First-principles data

Task: estimate the RPBE//rev-vdW-DF2 result for CCCHCO(ads) on Ir(100) (remark: the same calculation in rev-vdW-DF2 missed its lab check).
Answer: reaction energy to form it from the gases CH4, H2O and H2 6.02 eV

Q: What does r²SCAN+rVV10//rev-vdW-DF2 give for adsorbed Ni(CH2CHCH2) on Al-terminated NiAl(100) (remark: the same calculation in rev-vdW-DF2 missed its lab check)?
A: The formation energy, ΔE_form, using solid Ni, CH4 gas and H2 gas as references is 1.38 eV.

Task: estimate the r2SCAN meta-GGA result for In on As's site near the interface of HfO2 on In-terminated InAs(001) (1.1 Å into the InAs from interface 2, the lower cation-terminated (001) face of InAs against HfO2, at a site bonded to 4 In, Fermi level at the VBM of InAs, against tetragonal In and grey As) (remark: one site in one model; not checked against measurements).
Answer: ΔH_f (q = 0) 1.78 eV, ΔH_f (q = -1) 2.26 eV and ΔH_f (q = -2) 2.84 eV

Task: estimate the RPBE//rev-vdW-DF2 result for adsorbed CH2 on Rh(111) with preadsorbed CH2CHCH2 at 3.0 per nm² (lateral cell area: 1.01 nm²) (remark: the same calculation in rev-vdW-DF2 missed its lab check on clean surfaces).
Answer: formation energy relative to CH4(g) and H2(g) 1.56 eV and adsorption energy penalty vs. the clean surface (positive = weaker binding) 0.37 eV